Relaxed structures from a DFT study of atomic Mo adsorbed on Mo(321) precovered with 16.2 O per nm²

They can include metastable forms and reference structures, such as a clean host or a free molecule. Learned potentials proposed many of the starting structures, and made any amorphous part.

A slab (Mo67O18, net moment 0.4 μB), relaxed in rev-vdW-DF2 with the first 30 atoms held:
85
Lattice="9.9571 0 0 -1.9914 11.1768 0 0 0 25" pbc="T T F"
Mo 0 0 6
Mo 7.966 1.863 6
Mo 5.974 3.726 6
Mo 3.983 5.588 6
Mo 1.991 7.451 6
Mo 0 9.314 6
Mo 2.987 0.532 6.841
Mo 0.996 2.395 6.841
Mo 8.961 4.258 6.841
Mo 6.97 6.121 6.841
Mo 4.978 7.983 6.841
Mo 2.987 9.846 6.841
Mo 5.974 1.065 7.683
Mo 3.983 2.927 7.683
Mo 1.991 4.79 7.683
Mo 0 6.653 7.683
Mo 7.966 8.516 7.683
Mo 5.974 10.379 7.683
Mo 8.961 1.597 8.525
Mo 6.97 3.46 8.525
Mo 4.978 5.322 8.525
Mo 2.987 7.185 8.525
Mo 0.996 9.048 8.525
Mo -0.996 10.911 8.525
Mo 3.983 0.266 9.366
Mo 1.991 2.129 9.366
Mo 0 3.992 9.366
Mo 7.966 5.854 9.366
Mo 5.974 7.717 9.366
Mo 3.983 9.58 9.366
Mo 6.963 0.809 10.175
Mo 4.974 2.665 10.174
Mo 2.975 4.534 10.179
Mo 0.98 6.394 10.185
Mo -1.006 8.264 10.181
Mo 6.963 10.123 10.18
Mo 0.015 1.342 11.043
Mo 7.961 3.212 11.058
Mo 5.966 5.077 11.07
Mo 3.974 6.912 11.074
Mo 1.998 8.77 11.078
Mo 0.024 10.643 11.05
Mo 4.979 0.011 11.92
Mo 2.983 1.886 11.929
Mo 0.967 3.76 11.912
Mo 8.923 5.646 11.93
Mo 6.92 7.503 11.94
Mo 4.951 9.331 11.906
Mo 8.025 0.569 12.697
Mo 6.009 2.377 12.732
Mo 4.009 4.209 12.696
Mo 1.994 6.106 12.719
Mo 0.006 7.977 12.727
Mo 8.052 9.864 12.697
Mo 0.983 1.218 13.612
Mo 8.921 3.096 13.624
Mo 6.897 4.972 13.654
Mo 2.992 8.613 13.738
Mo 1.015 10.53 13.651
Mo 4.816 6.776 13.77
O 7.24 1.652 14.232
O 5.278 3.559 14.205
O 3.248 5.327 14.174
O 1.222 7.26 14.203
O -0.743 9.107 14.229
O 7.307 11.037 14.213
Mo 5.915 9.518 14.373
Mo 5.75 0.09 14.515
Mo 1.769 3.772 14.523
Mo 3.784 1.92 14.598
Mo -0.228 5.625 14.558
Mo 7.729 7.47 14.578
O 2.334 0.618 15.047
O 0.321 2.47 15.025
O 8.264 4.335 15.045
O 6.246 6.186 15.119
O 2.342 9.921 15.107
O 3.6 7.38 15.462
O 5.029 1.255 15.874
O 3.014 3.116 15.859
O 0.995 4.96 15.85
O -1.033 6.817 15.881
O 4.899 10.396 16.032
O 6.754 8.53 16.059
Mo 4.826 8.494 16.216

A slab (Mo67O18), relaxed in rev-vdW-DF2 with the first 30 atoms held:
85
Lattice="9.9571 0 0 -1.9914 11.1768 0 0 0 25" pbc="T T F"
Mo 0 0 6
Mo 7.966 1.863 6
Mo 5.974 3.726 6
Mo 3.983 5.588 6
Mo 1.991 7.451 6
Mo 0 9.314 6
Mo 2.987 0.532 6.841
Mo 0.996 2.395 6.841
Mo 8.961 4.258 6.841
Mo 6.97 6.121 6.841
Mo 4.978 7.983 6.841
Mo 2.987 9.846 6.841
Mo 5.974 1.065 7.683
Mo 3.983 2.927 7.683
Mo 1.991 4.79 7.683
Mo 0 6.653 7.683
Mo 7.966 8.516 7.683
Mo 5.974 10.379 7.683
Mo 8.961 1.597 8.525
Mo 6.97 3.46 8.525
Mo 4.978 5.322 8.525
Mo 2.987 7.185 8.525
Mo 0.996 9.048 8.525
Mo -0.996 10.911 8.525
Mo 3.983 0.266 9.366
Mo 1.991 2.129 9.366
Mo 0 3.992 9.366
Mo 7.966 5.854 9.366
Mo 5.974 7.717 9.366
Mo 3.983 9.58 9.366
Mo 6.957 0.814 10.177
Mo 4.978 2.664 10.192
Mo 2.976 4.528 10.182
Mo 0.979 6.392 10.184
Mo -1.01 8.262 10.177
Mo 6.964 10.13 10.168
Mo 0.01 1.351 11.044
Mo 0.028 10.654 11.038
Mo 7.961 3.208 11.07
Mo 5.969 5.066 11.07
Mo 3.968 6.907 11.077
Mo 1.991 8.775 11.065
Mo 4.936 9.322 11.821
Mo 2.993 1.884 11.926
Mo 0.972 3.76 11.927
Mo 8.915 5.643 11.929
Mo 6.921 7.502 11.944
Mo 4.991 -0.001 11.974
Mo 8.024 0.562 12.716
Mo 4.022 4.233 12.714
Mo 1.987 6.097 12.722
Mo 0.012 7.974 12.721
Mo 8.103 9.879 12.661
Mo 6.018 2.338 12.774
Mo 0.98 1.228 13.62
Mo 8.911 3.091 13.638
Mo 0.988 10.517 13.64
Mo 6.891 4.983 13.659
Mo 4.796 6.757 13.746
Mo 2.936 8.607 13.738
O 5.278 3.552 14.22
O 3.237 5.346 14.2
O 1.237 7.268 14.205
O -0.708 9.129 14.212
Mo 5.974 9.468 14.169
O 7.338 11.032 14.2
O 7.281 1.643 14.268
Mo 3.794 1.918 14.557
Mo 1.77 3.772 14.555
Mo -0.236 5.624 14.551
Mo 7.739 7.473 14.581
Mo 3.746 11.149 14.77
O 2.342 0.626 15.034
O 0.317 2.469 15.042
O 8.259 4.347 15.054
O 6.242 6.234 15.11
O 2.197 9.882 15.126
O 3.679 7.509 15.41
O 3.021 3.122 15.84
O 5.027 1.317 15.893
O 0.975 4.953 15.861
O -1.027 6.847 15.88
O 6.747 8.715 15.974
Mo 4.837 8.809 16.144
O 4.188 10.359 16.719

A slab (Mo67O18), relaxed in rev-vdW-DF2 with the first 30 atoms held:
85
Lattice="9.9571 0 0 -1.9914 11.1768 0 0 0 25" pbc="T T F"
Mo 0 0 6
Mo 7.966 1.863 6
Mo 5.974 3.726 6
Mo 3.983 5.588 6
Mo 1.991 7.451 6
Mo 0 9.314 6
Mo 2.987 0.532 6.841
Mo 0.996 2.395 6.841
Mo 8.961 4.258 6.841
Mo 6.97 6.121 6.841
Mo 4.978 7.983 6.841
Mo 2.987 9.846 6.841
Mo 5.974 1.065 7.683
Mo 3.983 2.927 7.683
Mo 1.991 4.79 7.683
Mo 0 6.653 7.683
Mo 7.966 8.516 7.683
Mo 5.974 10.379 7.683
Mo 8.961 1.597 8.525
Mo 6.97 3.46 8.525
Mo 4.978 5.322 8.525
Mo 2.987 7.185 8.525
Mo 0.996 9.048 8.525
Mo -0.996 10.911 8.525
Mo 3.983 0.266 9.366
Mo 1.991 2.129 9.366
Mo 0 3.992 9.366
Mo 7.966 5.854 9.366
Mo 5.974 7.717 9.366
Mo 3.983 9.58 9.366
Mo 6.946 0.817 10.186
Mo 4.947 2.69 10.196
Mo 2.985 4.546 10.2
Mo 0.999 6.391 10.208
Mo -0.988 8.246 10.189
Mo 6.956 10.115 10.175
Mo -0.027 1.308 11.043
Mo 7.938 3.192 11.042
Mo 5.972 5.066 11.075
Mo 3.979 6.936 11.074
Mo 1.995 8.782 11.068
Mo 0 10.642 11.05
Mo 0.944 3.713 11.812
Mo 4.939 0.061 11.913
Mo 2.948 1.916 11.93
Mo 7.019 7.468 11.864
Mo 4.975 9.366 11.928
Mo -0.98 5.598 11.986
Mo 7.947 0.517 12.716
Mo 7.998 9.806 12.712
Mo 5.948 2.409 12.75
Mo 4.027 4.325 12.779
Mo 2.018 6.061 12.828
Mo 0.074 7.93 12.76
Mo 0.855 1.049 13.6
Mo 8.833 3.034 13.625
Mo 5.095 6.945 13.607
Mo 2.976 8.703 13.609
Mo 0.95 10.543 13.625
Mo 6.954 4.946 13.654
O 7.193 1.672 14.217
O 1.395 7.37 14.247
O -0.706 9.097 14.216
O 7.221 10.964 14.209
Mo 1.527 3.467 14.287
O 5.205 3.542 14.271
O 3.608 5.723 14.298
Mo 5.732 0.066 14.524
Mo 7.825 7.495 14.505
Mo 3.756 1.902 14.567
Mo 5.812 9.396 14.645
Mo -0.224 5.625 14.868
O 2.275 0.601 15.039
O 0.124 2.284 15.044
O 2.305 9.939 15.037
O 8.339 4.321 15.138
O 6.351 6.214 15.057
O 4.338 8.113 15.057
Mo 2.503 5.01 15.763
O 4.921 1.251 15.872
O 7.02 8.706 15.857
O 4.967 10.598 15.856
O 2.83 3.177 16.003
O -1.092 6.847 15.997
O 1.083 5.831 16.475

A slab (Mo67O18), relaxed in rev-vdW-DF2 with the first 30 atoms held:
85
Lattice="9.9571 0 0 -1.9914 11.1768 0 0 0 25" pbc="T T F"
Mo 0 0 6
Mo 7.966 1.863 6
Mo 5.974 3.726 6
Mo 3.983 5.588 6
Mo 1.991 7.451 6
Mo 0 9.314 6
Mo 2.987 0.532 6.841
Mo 0.996 2.395 6.841
Mo 8.961 4.258 6.841
Mo 6.97 6.121 6.841
Mo 4.978 7.983 6.841
Mo 2.987 9.846 6.841
Mo 5.974 1.065 7.683
Mo 3.983 2.927 7.683
Mo 1.991 4.79 7.683
Mo 0 6.653 7.683
Mo 7.966 8.516 7.683
Mo 5.974 10.379 7.683
Mo 8.961 1.597 8.525
Mo 6.97 3.46 8.525
Mo 4.978 5.322 8.525
Mo 2.987 7.185 8.525
Mo 0.996 9.048 8.525
Mo -0.996 10.911 8.525
Mo 3.983 0.266 9.366
Mo 1.991 2.129 9.366
Mo 0 3.992 9.366
Mo 7.966 5.854 9.366
Mo 5.974 7.717 9.366
Mo 3.983 9.58 9.366
Mo 6.957 0.797 10.177
Mo 4.957 2.684 10.198
Mo 2.987 4.535 10.208
Mo 0.996 6.389 10.175
Mo -0.995 8.259 10.186
Mo 6.956 10.123 10.181
Mo 7.968 3.182 11.046
Mo 1.996 8.778 11.048
Mo -0.002 10.653 11.046
Mo 0 1.326 11.057
Mo 5.968 5.053 11.068
Mo 3.995 6.917 11.074
Mo 4.952 0.029 11.897
Mo 2.96 1.911 11.931
Mo 0.988 3.758 11.929
Mo 8.943 5.594 11.909
Mo 6.988 7.475 11.887
Mo 4.973 9.333 11.957
Mo 7.999 0.489 12.72
Mo 5.992 2.347 12.715
Mo 1.973 6.124 12.689
Mo 0.005 7.978 12.686
Mo 7.992 9.831 12.729
Mo 4.051 4.287 12.87
Mo 0.965 1.178 13.615
Mo 8.906 3.003 13.598
Mo 6.974 4.896 13.625
Mo 5.069 6.828 13.646
Mo 0.975 10.514 13.609
Mo 3 8.623 13.661
O 7.222 1.631 14.203
O 5.343 3.459 14.229
O -0.713 9.099 14.202
O 1.181 7.239 14.278
O 7.216 10.937 14.258
Mo 5.7 0.079 14.502
Mo -0.26 5.574 14.527
Mo 7.867 7.447 14.495
Mo 3.742 1.912 14.582
Mo 1.738 3.711 14.605
O 4.028 5.31 14.703
Mo 5.832 9.403 14.727
O 2.31 0.582 15.045
O 0.316 2.454 15.044
O 6.424 6.195 15.044
O 2.308 9.888 15.032
O 8.325 4.262 15.057
O 4.314 7.983 15.215
Mo 2.778 6.555 15.264
O 4.955 1.208 15.869
O 2.988 3.126 15.909
O 1.394 5.311 15.868
O -0.929 6.774 15.868
O 7.039 8.622 15.864
O 4.969 10.563 15.86

A slab (Mo66O18), relaxed in rev-vdW-DF2 with the first 30 atoms held:
84
Lattice="9.9571 0 0 -1.9914 11.1768 0 0 0 25" pbc="T T F"
Mo 0 0 6
Mo 7.966 1.863 6
Mo 5.974 3.726 6
Mo 3.983 5.588 6
Mo 1.991 7.451 6
Mo 0 9.314 6
Mo 2.987 0.532 6.841
Mo 0.996 2.395 6.841
Mo 8.961 4.258 6.841
Mo 6.97 6.121 6.841
Mo 4.978 7.983 6.841
Mo 2.987 9.846 6.841
Mo 5.974 1.065 7.683
Mo 3.983 2.927 7.683
Mo 1.991 4.79 7.683
Mo 0 6.653 7.683
Mo 7.966 8.516 7.683
Mo 5.974 10.379 7.683
Mo 8.961 1.597 8.525
Mo 6.97 3.46 8.525
Mo 4.978 5.322 8.525
Mo 2.987 7.185 8.525
Mo 0.996 9.048 8.525
Mo -0.996 10.911 8.525
Mo 3.983 0.266 9.366
Mo 1.991 2.129 9.366
Mo 0 3.992 9.366
Mo 7.966 5.854 9.366
Mo 5.974 7.717 9.366
Mo 3.983 9.58 9.366
Mo 6.961 0.811 10.186
Mo 4.966 2.673 10.189
Mo 2.977 4.536 10.187
Mo 0.985 6.399 10.184
Mo -1.005 8.263 10.187
Mo 6.959 10.124 10.186
Mo 0.001 1.334 11.054
Mo 7.963 3.197 11.057
Mo 5.972 5.059 11.057
Mo 3.982 6.922 11.057
Mo 1.991 8.786 11.055
Mo -0.001 10.65 11.059
Mo 4.956 0.036 11.915
Mo 2.966 1.904 11.949
Mo 0.971 3.762 11.913
Mo 8.937 5.627 11.932
Mo 6.946 7.49 11.924
Mo 4.957 9.352 11.937
Mo 8.004 0.52 12.725
Mo 6.001 2.388 12.734
Mo 4.022 4.246 12.733
Mo 2.019 6.112 12.727
Mo 0.036 7.973 12.729
Mo 7.998 9.838 12.732
Mo 0.959 1.193 13.62
Mo 8.924 3.058 13.622
Mo 6.932 4.925 13.62
Mo 4.942 6.785 13.62
Mo 2.948 8.644 13.621
Mo 0.959 10.522 13.621
O 7.23 1.649 14.218
O 5.258 3.538 14.235
O 3.237 5.379 14.219
O 1.276 7.264 14.22
O -0.737 9.103 14.225
O 7.242 10.981 14.225
Mo 5.786 0.019 14.49
Mo 1.752 3.787 14.505
Mo 7.773 7.482 14.529
Mo -0.212 5.627 14.58
Mo 5.775 9.349 14.597
Mo 3.786 1.915 14.656
O 2.314 0.603 15.048
O 0.322 2.462 15.026
O 8.289 4.32 15.039
O 6.304 6.191 15.028
O 4.305 8.044 15.039
O 2.327 9.918 15.021
O 5.006 1.199 15.853
O 2.985 3.095 15.857
O 1.011 4.949 15.859
O -0.978 6.811 15.865
O 6.987 8.661 15.862
O 4.993 10.532 15.852
